Computed values

Crystal & Space group & Functional & Remark & Result \\
\hline
CaNiSc4O8 & R3m & r²SCAN+U & - & computed least direct gap 4.19 eV \\
RuCs2Br5Cl & I4mm, No. 107 & r²SCAN+rVV10 shifted to the HSE06 gap & - & refractive index at 589 nm (across c) 2.18; refractive index at 589 nm (along c) 2.26 \\
GaMnPd2 & I4/mmm, No. 139 & r²SCAN & - & nearest neighbours (Pd–Ga) 2.67 Å; nearest neighbours (Pd–Mn) 2.67 Å \\
TbNaSeS & R3m, No. 160 & HSE06 & 4f levels left out & computed least direct gap 3.69 eV \\
Cu5Te6 & C2/m, No. 12 & r²SCAN & - & states at Fermi level with spin-orbit coupling 0.50 per eV per atom \\
La4Sn2P & C2/m & r²SCAN & - & net magnetic moment 0.21 μB/atom \\
PtCaO3 & P6_322, No. 182 & r²SCAN shifted to the HSE06 gap & - & onset of direct absorption at 1 per μm 4.09 eV; computed onset above band gap 0.31 eV; onset of direct absorption at 10 per μm 4.52 eV; direct absorption at 589 nm 0.00 per μm; efficiency of an ideal solar cell 0.5 μm thick by direct absorption 0.0 % \\
SnRh2BaGe & I4mm, No. 107 & r²SCAN & - & permittivity at 633 nm (ε1) 0.68; permittivity at 633 nm (ε2) 14 \\
Rh3Sr3P & C2/m, No. 12 & r²SCAN & - & nearest neighbours (Rh–P) 2.28 Å; nearest neighbours (Rh–Rh) 2.50 Å; nearest neighbours (Sr–Rh) 2.92 Å \\
Tl3Cu3V2S8 & C2 & r²SCAN & - & formation energy -0.74 eV/atom \\
TiNiCsOF5 & Imma, No. 74 & r²SCAN+U & - & volume 15.3 Å³/atom \\
Sb2Te3 & C2/m, No. 12 & r²SCAN+rVV10 & - & mean Bader basin volume (Sb) 27.3 Å³; mean Bader basin volume (Te) 37.2 Å³ \\
ScCu2F8 & C2/m, No. 12 & r²SCAN & - & nearest neighbours (Cu–F) 1.86 Å; nearest neighbours (Sc–F) 2.00 Å \\
C3H7N4Cl & C2/c, No. 15 & r²SCAN+rVV10 & - & energy above hull 298 meV/atom; cohesive energy 4.10 eV/atom; density 1.59 g/cm³ \\
TlPd2F5 & Imma & r²SCAN & - & mean electron effective mass 1.70 m_e \\
Sn3Sc7C2 & Cmmm, No. 65 & r²SCAN & - & absorption of a small sphere in water (400 to 700 nm) 12 μm²/μm³; absorption of a small sphere in water (700 to 1350 nm) 4.0 μm²/μm³ \\
Na2CrSiO4(CO3) & P21/m & r²SCAN+U & - & effective density of valence states at 300 K 1.3e+20 per cm³; distance to the next valence band of its spin 0.22 eV; distance to the valence top of the other spin 0.61 eV \\
CeLa2Cs2S6 & C2/m, No. 12 & r²SCAN+rVV10 shifted to the HSE06 gap & - & computed onset above band gap 0.15 eV; onset of direct absorption at 10 per μm 2.91 eV; direct absorption at 589 nm 0.00 per μm; efficiency of an ideal solar cell 0.5 μm thick by direct absorption 8.5 % \\
GaIn3Au4Sr2 & P-4m2, No. 115 & r²SCAN & - & unscreened plasma energy of free electrons 5.01 eV; least unscreened plasma energy over polarisations 3.38 eV; lowest plasmon 10.78 eV; plasmonic quality −ε1/ε2 at 633 nm 1.0; sunlight absorbed by an opaque piece 29 %; daylight through a 10 nm film 31 % \\
MoPa2CoO8 & I-4, No. 82 & r²SCAN+U shifted to the HSE06 gap & - & onset of direct absorption at 1 per μm 3.02 eV; computed onset above band gap 0.26 eV; onset of direct absorption at 10 per μm 3.46 eV; direct absorption at 589 nm 0.00 per μm; efficiency of an ideal solar cell 0.5 μm thick by direct absorption 4.0 % \\
Bi2AuAgSr2 & P-6m2, No. 187 & r²SCAN+rVV10 & - & permittivity at 633 nm (ε1) 28; permittivity at 633 nm (ε2) 22 \\
Ga2PtSrSi & Imm2, No. 44 & r²SCAN & - & plasma frequency 5.03 eV; rms Fermi velocity 7.66 ×10⁵ m/s; resistivity times mean free path 15.6 ×10⁻¹⁶ Ω m²; lowest plasma frequency 4.15 eV; highest plasma frequency 5.51 eV; resistivity times mean free path along best axis 13.3 ×10⁻¹⁶ Ω m² \\
AuLi3O3 & P4_2/mnm, No. 136 & r²SCAN & - & bulk modulus 82 GPa \\
CaHgS2O8 & P-3m1, No. 164 & r²SCAN shifted to the HSE06 gap & - & refractive index at long wavelengths 1.69; electronic permittivity 2.84; refractive index at 589 nm 1.71; birefringence at long wavelengths 0.094; birefringence at 589 nm 0.105; Abbe number 41 \\
ScYNa2S4 & P2/m, No. 10 & r²SCAN shifted to the HSE06 gap & - & onset of direct absorption at 1 per μm 3.75 eV; computed onset above band gap 0.82 eV; onset of direct absorption at 10 per μm 3.90 eV; direct absorption at 589 nm 0.00 per μm; efficiency of an ideal solar cell 0.5 μm thick by direct absorption 1.3 % \\
CrGaS3 & Pnma, No. 62 & r²SCAN & - & volume 20.8 Å³/atom \\
Si2N3H & Cmc21 & r²SCAN & - & electrons per atom (filled shells, Si 3p) 1.1; band centre from the valence band top (filled shells, Si 3p) -4.68 eV; electrons per atom (filled shells, N 2p) 4.6; band centre from the valence band top (filled shells, N 2p) -3.44 eV; electrons per atom (filled shells, H 1s) 0.4; band centre from the valence band top (filled shells, H 1s) -5.75 eV \\
K4LaNp3O12 & C2/m & r²SCAN+U & - & mean Bader basin volume (K) 18.8 Å³; mean Bader basin volume (La) 18.3 Å³; mean Bader basin volume (Np) 14.5 Å³; mean Bader basin volume (O) 15.6 Å³ \\
GaTaY & P4/nmm, No. 129 & r²SCAN & - & unscreened plasma energy of free electrons 3.45 eV; least unscreened plasma energy over polarisations 0.99 eV; lowest plasmon 15.71 eV; plasmonic quality −ε1/ε2 at 633 nm 0.13; sunlight absorbed by an opaque piece 46 %; daylight through a 10 nm film 28 % \\
U2PtAl3 & P63/mmc & r²SCAN & - & site moments (U) 1.70 μB \\
SnP2 & Pa-3, No. 205 & r²SCAN & metallic, and in good metals electrons carry most of the heat & bulk over shear modulus 1.83; longitudinal sound speed 5.28 km/s; transverse sound speed 2.97 km/s; mean sound speed 3.31 km/s; Debye temperature 356 K; minimum lattice thermal conductivity 0.82 W/(m K) \\
Ir5Mg3Si2 & P4/mbm, No. 127 & r²SCAN & - & states at the Fermi level per eV per atom of its element (Ir 5d) 0.36; states at the Fermi level per eV per atom of its element (Si 3p) 0.16 \\